Relaxed structures from a DFT study of the aqueous cleavage of the Si-O bond of Si(OH)2-O in the ring Si(OH)2O(SiH2O)3 (a cluster model of SiO2) by H2F3⁻; 3 further explicit waters

They can include metastable forms and fragments. Learned potentials proposed many of the starting structures.

The reactants' complex (3 F, 16 H, 9 O and 4 Si atoms, charge -1, singlet), relaxed in B3LYP-D4 in a continuum of water:
32
pbc="F F F"
O 1.133 -0.498 0.282
Si 0.066 0.619 0.823
O 0.37 2.12 0.302
O 0.086 0.697 2.451
Si -0.314 -0.06 3.846
O -1.212 -1.391 3.521
Si -2.606 -2.079 3.004
O -2.729 -1.96 1.378
Si -2.385 -1.158 -0.011
O -1.394 0.1 0.324
F 3.663 0.111 0.503
F 0.28 2.5 -2.23
F 4.084 1.39 -1.347
O 0.925 -1.042 -2.457
O 2.164 1.166 -2.952
O -1.335 0.475 -2.951
H 2.101 -0.309 0.395
H 0.04 -0.654 -2.668
H 0.918 -0.502 4.526
H -1.097 0.879 4.675
H -3.751 -1.384 3.629
H -2.567 -3.51 3.359
H -1.726 -2.104 -0.93
H -3.639 -0.618 -0.567
H 3.881 0.732 -0.382
H -0.828 1.289 -2.713
H 0.977 -1.001 -1.476
H 1.773 0.23 -2.802
H 2.945 1.274 -2.308
H 1.38 1.812 -2.649
H -1.54 0.577 -3.893
H 0.334 2.299 -0.685

The products' complex (3 F, 16 H, 9 O and 4 Si atoms, charge -1, singlet), relaxed in B3LYP-D4 in a continuum of water:
32
pbc="F F F"
O -1.468 1.078 -2.16
Si -1.506 -0.48 -1.76
O -0.06 -1.213 -1.741
O -2.234 -0.756 -0.34
Si -2.723 -1.838 0.789
O -1.604 -1.944 1.978
Si -1.103 -1.345 3.421
O -1.011 0.286 3.354
Si -0.193 1.596 2.787
O 0.331 1.343 1.258
F -2.436 -1.175 -2.882
F 2.754 1.527 -2.197
F 3.772 0.308 -0.523
O 1.537 -0.857 0.538
O 1.72 -0.506 -3.522
O 0.472 2.54 -1.21
H -0.717 1.663 -1.815
H 0.608 -0.972 -2.459
H -3.999 -1.35 1.349
H -2.851 -3.171 0.169
H -2.09 -1.691 4.463
H 0.226 -1.923 3.697
H -1.118 2.746 2.75
H 0.941 1.845 3.708
H 3.322 0.882 -1.291
H 2.391 -0.532 0.178
H 1 -1.085 -0.253
H 0.82 0.491 1.02
H 1.321 -0.202 -4.352
H 2.119 0.302 -3.108
H 1.324 2.202 -1.575
H 0.456 2.231 -0.275

The reactants' complex (3 F, 16 H, 9 O and 4 Si atoms, charge -1, singlet), relaxed in B3LYP-D4 in a continuum of water:
32
pbc="F F F"
O -0.967 0.995 -0.768
Si 0.531 1.643 -0.665
O 0.514 3.265 -0.741
O 1.242 1.181 0.731
Si 1.785 -0.02 1.695
O 1.595 -1.471 0.931
Si 2.21 -2.349 -0.323
O 2.336 -1.407 -1.649
Si 1.954 -0.235 -2.721
O 1.38 1.08 -1.926
F -2.312 -0.151 2.625
F -2.472 1.673 1.204
F -3.469 -2.176 -2.313
O -1.198 -2.353 1.41
O -1.37 -1.662 -1.218
O -1.241 4.058 1.162
H -1.612 1.229 -0.039
H -1.237 -0.687 -1.136
H 0.977 -0.068 2.926
H 3.218 0.206 1.968
H 1.281 -3.465 -0.571
H 3.564 -2.815 0.032
H 3.181 0.166 -3.433
H 0.915 -0.736 -3.642
H -2.387 0.68 1.998
H -0.076 3.694 -0.063
H -1.592 -1.584 1.875
H -0.237 -2.209 1.465
H -2.596 -1.954 -1.846
H -1.36 -1.982 -0.277
H -1.742 3.218 1.295
H -0.815 4.237 2.014

An intermediate (3 F, 16 H, 9 O and 4 Si atoms, charge -1, singlet), relaxed in B3LYP-D4 in a continuum of water:
32
pbc="F F F"
O -1.774 0.003 -2.216
Si -0.732 0.8 -1.179
O 0.919 0.418 -1.061
O -1.278 2.07 -0.241
Si -0.831 3.491 0.405
O -0.115 3.216 1.862
Si 0.179 2.093 3.016
O -0.255 0.6 2.484
Si -1.478 -0.193 1.687
O -1.109 -0.378 0.118
F -0.329 1.843 -2.469
F 2.17 -0.296 -2.968
F 1.371 -3.422 0.864
O -0.385 -2.873 -0.634
O 1.991 -0.774 1.108
O 0.629 -2.589 -3.118
H -2.239 -0.729 -1.788
H 1.232 -0.097 -0.269
H 0.149 4.2 -0.443
H -2.043 4.306 0.629
H 1.627 2.057 3.295
H -0.604 2.437 4.221
H -1.574 -1.538 2.29
H -2.729 0.571 1.895
H 1.648 0.056 -2.148
H 0.582 -3.198 0.181
H -0.008 -2.775 -1.552
H -0.684 -1.963 -0.363
H 1.831 -1.743 1.111
H 1.439 -0.423 1.828
H 1.239 -1.822 -3.142
H 1.162 -3.348 -3.401
